the reaction Al(C2H5)3* + RuF5* → Al(C2H5)3F* + RuF4* on Al/Ru-terminated RuAl(110) was studied in rev-vdW-DF2 (remark: further bonds break past the saddle), where its Ru-F distance in the transition state (breaking bond) equals 2.19 Å, its Al-F distance in the transition state (forming bond) equals 2.81 Å, its magnitude of the transition state's imaginary frequency (rigid slab) equals 111 cm-1, its net Bader charge on the adsorbate in the transition state equals -1.93 e and its zero-point correction to the forward barrier equals 0.01 eV.